Simulation summary

crystal & symmetry & system & functional & remark & result \\
\hline
amorphous In-Ga-Zn oxide (In:Ga:Zn = 2:1:2) & - & In atom (with a share of the trapped electrons; neighbours O at 2.15, 2.18 and 2.46 Å; nearest metal In at 2.81 Å; 2.0 Å from the defect) at an O vacancy (charge 0; the missing O was bonded to 2 In and 2 Zn; nearest metals In at 2.0 Å, In at 2.2 Å, Zn at 2.6 Å, Zn at 3.1 Å and In at 3.7 Å) & HSE06 ΔSCF on r2SCAN geometries & not checked against measurements; a learned potential made the glass; it may ionize in a larger cell & EB(In 3d) − ⟨EB(In 3d, defect-free film)⟩ -0.67 eV \\
the gas-phase dissociation Si(OH)(OtBu)2⁺ → Si(OtBu)2 + OH⁺ & - & - & ωB97M-V//ωB97X-D3(BJ) & not checked against measurements & reaction energy for dissociation at 0 K 10.66 eV \\
interstitial H at the metastable form of the coincidence interface of C54 TiSi2(001) with N-terminated wurtzite AlN(000-1) & - & one solute atom per 0.79 nm², matched at 4:9 surface cells, rotated by 0.1°, AlN strained by 2.5% and 1.9%, with a the shortest axis and c the longest & DFT (r2SCAN) & this method missed its lab check; an idealized interface, with no sites tried inside the AlN; the clean interface may be only metastable; the conductor would break within itself first; includes a transfer of charge that parted faces wouldn't have & change in ideal work of separation per segregant atom, Rice-Wang thermodynamic model, segregant on the AlN fracture surface (negative if embrittling) -2.07 eV; shift in the work of separation per unit interface area due to segregation, for cleavage leaving the solute on AlN -0.42 J/m^2 \\
ferroelectric t-BaTiO₃(001) (P4mm) between (001)-oriented platinum plates with no voltage across them & - & 25 cation planes thick, ending in TiO2, fcc Pt strained to fit the film, abrupt single-domain model & LDA on r2SCAN+rVV10 geometries & not checked against measurements; carriers spilled into the film in r2SCAN+rVV10, so barriers and fields reflect a pinned band edge, not the interface & electric field in the film perpendicular to the interfaces (positive in the polarisation direction) -1.0 MV/cm \\
α-aluminum(III) oxide & - & Ge–F complex (GeAl–FO), charge 0, atom: Al with 5 O at 1.80 to 1.99 Å and 1 F at 1.91 Å, 1.9 Å from the defect & DFT (r2SCAN) & - & ground-state partial charge on aluminum from Bader analysis 2.52 e; Δq_Bader(Al) relative to the pristine bulk 0.00 e \\
O vacancy with added H near the interface of SiO2 on the polar faces of GaN & - & 0.7 Å into the amorphous SiO2 from interface 1, the Ga face, (0001), of GaN against SiO2 & HISS & one site in one model; shallow levels aren't counted; the passivant doesn't stay bonded at the defect; includes a wider rearrangement of the stack & stable charge state q at EF = EV (GaN) 3 e; stable defect charge state at EF = EC of GaN -1 e \\
otherwise H-terminated Si(001)-(2×1) & - & reaction SnCl2(g) → SnCl2* (addition to dangling bonds; the Sn atom bridges the two sites) at the two atoms of one dimer (bare Ge and bare Ge), 2.36 nm² cell & r2SCAN+rVV10 & not checked against measurements; one of the step's bonds has already formed & binding energy of the reactant to the surface (negative if bound) -1.30 eV \\
intermediate of the gas-phase ligand exchange RhCp(CO)2 + AlCl3 → RhCl(CO)2 + AlCpCl2 & - & singlet, with both the old and the new bonds & ωB97X-D3(BJ) & - & Al-C bond distance (bond that forms during the reaction) 2.03 Å; Al-C Mayer bond order (bond formed by the reaction) 0.95 \\
the reaction AlCpI2* → AlCpI* + I* on Al-terminated γ-TiAl(110) & - & - & harmonic transition-state theory on optB88-vdW//rev-vdW-DF2 & the same calculation in rev-vdW-DF2 missed its lab check on barriers; the barrier may be too low, as DFT didn't follow the whole path & log10 k_fwd (s⁻¹) at 200 °C 6.0; log10 k_fwd (s⁻¹) at 300 °C 7.2; log10 k_fwd (s⁻¹) at 400 °C 8.1; log10 kb (s⁻¹ per site, unit coverages) at 300 °C 4.7; log10 of the fraction of gas-phase collisions with the surface that lead to reaction at 300 °C 0.0 \\
gaseous Ga(iPr-guan)3 & - & from the crystal with space group P-1, 2 formula units per primitive cell, hypothetical packing copied from the In analogue & rev-vdW-DF2 & - & electric dipole moment 0.02 D; average Ga–N bond length 2.111 Å \\
Al(dmap) adsorbed on Al-terminated θ-CuAl2(001) precovered with 10.9 O per nm² & - & 1.46 nm² cell, dmap: 1-dimethylamino-2-propoxide & rev-vdW-DF2 & the surface itself rearranges; the layer rearranges into a lower form than its reference; the layer has a lower arrangement that the search missed; may include a further rebuilding of the surface & longest C–N bond in the adsorbed species 1.50 Å \\
the (20-23)[1-210] symmetric tilt grain boundary in hcp Zr & - & - & DFT (PBEsol) & the same calculation in r2SCAN missed its lab check; may depend on the cell's size & grain boundary energy 0.504 J/m^2 \\
alpha-quartz silicon(IV) oxide & P3₂21, No. 154 & Fe at an interstitial site (Feᵢ), net spin 4 μB at charge +2 and 3 μB at charge +1 & DD-r2SCAN & such values missed their lab check & energy released on relaxing charge state +2 from the equilibrium geometry of charge state +1 to its own 1.11 eV; energy released on relaxing charge state +1 from the equilibrium geometry of charge state +2 to its own 1.30 eV \\
clean Cu(111) & - & reaction SiMe2(tBu)(NMe2) → SiMe2(tBu)* + NMe2* (SiMe2(tBu)(NMe2) = (tert-butyl)(dimethylamino)dimethylsilane), 0.88 nm² cell & RPBE//r2SCAN+rVV10 & r2SCAN+rVV10 missed its lab check on barriers & ETS − EIS, with the adsorbed state as initial state (IS) 2.99 eV; ETS relative to the separated reactants 3.46 eV \\
CH₃N(CH₃)CH₂C(CH₃)O on the Ni/Si-terminated NiSi(010) surface (b < a < c setting) & - & - & detailed balance with unit sticking on optB88-vdW//rev-vdW-DF2 & the same calculation in rev-vdW-DF2 missed its lab check on binding energies & common logarithm of the desorption rate coefficient k_des in s⁻¹ at 200 °C -9.9; common logarithm of the desorption rate coefficient k_des in s⁻¹ at 300 °C -4.6; common logarithm of the desorption rate coefficient k_des in s⁻¹ at 400 °C -0.8 \\
N + Zr system (two neutral atoms in free space) & - & lowest electronic state found & scalar-relativistic r2SCAN & - & ΔE from the lowest to the next-lowest electronic configuration found at R = 1.4 Å 0.83 eV; ΔE from the lowest to the next-lowest electronic configuration found at R = 1.5 Å 0.83 eV \\
platinum monosilicide (PtSi) & Pnma, No. 62 & (011) slab, outer planes as cut: Pt2/Si2/Si2/Pt2 at depths of 0.0/0.9/1.9/2.7 Å, axes: 5.7 × 3.6 × 6.0 Å & optB88-vdW//rev-vdW-DF2 & not checked against measurements & surface energy σ 1.75 J/m^2 \\
Si at the Ir/TiN coincidence phase boundary with (111) planes facing each other and Ti-terminated TiN & - & one solute atom per 1.02 nm², matched at 16:13 surface cells, rotated by 13.9°, TiN strained by 0.8% and 0.8% & DFT (r2SCAN) & not checked against measurements; an idealized interface, with no sites tried inside the TiN & segregation energy at the preferred site with respect to the substitutional position in bulk Ir (negative = exothermic) -0.07 eV \\
gaseous PtCp(OH) & - & name: (cyclopentadienyl)(hydroxo)platinum & ωB97M-V without VV10//ωB97X-D3(BJ) & not checked against measurements & mean static electronic polarisability 13.8 Å^3 \\
the (221)[1-10] symmetric tilt grain boundary in β-Sn & - & - & RPBE & the same calculation in r2SCAN missed its lab check; the boundary is a wide layer & grain boundary energy 0.198 J/m^2 \\
diamond cubic elemental silicon & Fd3̄m, No. 227 & W at an interstitial site (Wᵢ), charge +1, spin 1/2, about C3v symmetry, nucleus: Si with 4 Si at 2.34 to 2.38 Å and 1 W at 2.50 Å, 2.5 Å from the atom with the most spin & hybrid DFT (HSE06) & sensitive to the k-mesh & site spin magnetisation (Voronoi-cell integration) 0.009 electrons; s-orbital spin population in the atom's PAW sphere -0.005 electrons; Np↑ − Np↓ in the atom's PAW sphere -0.017 electrons; d-projected spin magnetization within the atom's PAW sphere 0.015 electrons \\
surface step SiBr* + H* → HBr* + Si* over Si-terminated NbSi₂(101̄2) & - & - & optB88-vdW//rev-vdW-DF2 & not checked against measurements & reaction energy with each species adsorbed separately 1.50 eV \\
β-trisilicon tetranitride & P6₃/m, No. 176 & vacancy–P complex (VN–PSi), charge -3, spin 1/2, on the N site with 3 Si at a mean 1.74 Å, about Cs symmetry, nucleus: N with 2 Si at 1.62 to 1.63 Å, 2.51 Å from the atom with the most spin, mean of 2 alike & hybrid DFT (HSE06) & its atoms moved far from the named sites & Np↑ − Np↓ in the atom's PAW sphere 0.023 electrons \\
Al1 C1 Ti2 & P6₃/mmc, No. 194 & bound O–vacancy pair, with the vacancy on the Al site,, O next to 3 Ti & PBEsol on rescaled r2SCAN geometries & not checked against measurements & vacancy trapping energy of interstitial oxygen neglecting zero-point energy (positive when trapping is favorable) 0.50 eV; O–vacancy binding energy (relative to interstitial O, positive for attraction, with r2SCAN ZPE correction) 0.50 eV \\
nickel monoaluminide (NiAl) & Pm3̄m, No. 221 & N at an interstitial site (Nᵢ), under 1 bar of N2, if no compound forms & RPBE on rescaled r2SCAN geometries & not checked against measurements & base-10 logarithm of the solid solubility of nitrogen at 100 °C in atoms per matrix atom -29.3; base-10 logarithm of the solid solubility of nitrogen at 400 °C in atoms per matrix atom -18.1; base-10 logarithm of the solid solubility of nitrogen at 800 °C in atoms per matrix atom -12.8 \\
gas-phase dissociative ionization e⁻ + IrCp(PMe3) → IrCp⁺ + PMe3 + 2 e⁻ & - & - & B2GP-PLYP-D3(BJ)//ωB97X-D3(BJ) & not checked against measurements & 0 K thermochemical threshold energy 9.48 eV \\
a-In–Ga–Zn–O with cation ratio In:Ga:Zn = 4:2:3 & - & O atom (bonded to 1 Ga and 2 Zn at 1.81 to 1.94 Å), defect-free, quenched sample 5 & r2SCAN with semicore states & such values missed their lab check; a learned potential made the glass & NQCC C_Q for ¹⁷O 4.57 MHz \\
reaction CH₃C(CH)CHC(CH₂)CH₂* + O* → CH₃C(C)CHC(CH₂)CH₂* + OH* on the Ru(101̄5) surface & - & - & rev-vdW-DF2 & this method missed its lab check & Ea relative to separately adsorbed reactants 1.06 eV \\
amorphous TiO2 with 4.1 OH per nm² & - & reaction Ru(cymene)(chd) → Ru(cymene)* + chd (Ru(cymene)(chd) = (1,3-cyclohexadiene)(p-cymene)ruthenium), 1.46 nm² cell & HSE06-D3(BJ)//r2SCAN+rVV10 & not checked against measurements; one patch of a glass that a learned potential made & reaction energy to the adsorbed products, relative to the separated reactants -0.47 eV; ΔEr for non-interacting reactants going to non-interacting products 0.57 eV; by-product desorption energy 1.04 eV \\
gas-phase reaction NiCl2(NMe3) → NiCl2 + NMe3 & - & - & PBE0-D3(BJ) & - & R(Ni-N_LG) in the reactant, LG = leaving group 2.042 Å; sum of Wiberg-Mayer bond orders to the leaving ligand 0.32; reciprocal of the compliance constant of the bond that breaks 121 N/m; net charge on the dissociating ligand in the undissociated reactant from Bader analysis 0.18 e; ΔE_elec for dissociation into unrelaxed fragments 166 kJ/mol \\
aqueous equilibrium [PbF3]⁻ + F⁻ + H2O ⇌ [PbF4(H2O)]²⁻ & - & - & ωB97M-V/SMD//B3LYP-D4 with 12 explicit outer waters & this method missed its lab check; the method's mean absolute error on like measurements is 1.8 log units & log K for binding at 25 °C -1.8; standard-state reaction Gibbs free energy (25 °C) 10.4 kJ/mol \\
product complex of the gas-phase silylation Ti(N(CH3)2)2Cl2 + SiH4 → Ti(N(CH3)2)(SiH3)Cl2 + HN(CH3)2 & - & singlet & PW6B95-D3(BJ)//ωB97X-D3(BJ) & not checked against measurements & 298 K enthalpy referenced to the isolated reactants 33.1 kJ/mol \\